{"formula": "CdGa4Sb4S", "sg": "R3m", "xc": "HSE06 hybrid DFT", "calculated band gap [eV]": 0.76}
{"formula": "(010) MgMnBi2S4Cl2 surface", "sg": "C2/m", "case": "t_film = 7.7 Å", "xc": "DFT (PBEsol)", "remark": "not the ground state", "electron affinity [eV]": 4.17}
{"formula": "ZrSSe", "sg": "P2/m", "case": "sheet, 3 layers", "xc": "HISS", "calculated smallest direct gap [eV]": 1.687, "hole mass (harmonic mean over directions) [m_e]": 0.227}
{"formula": "SnPtGe", "sg": "F-43m", "case": "Al_Ge, sublattice concentration 1/8", "xc": "r2SCAN meta-GGA", "lattice constant a [Å]": 6.252, "mean distance from the doped site to its 4 nearest neighbours [Å]": 2.677, "change in volume per atom [%]": -0.638}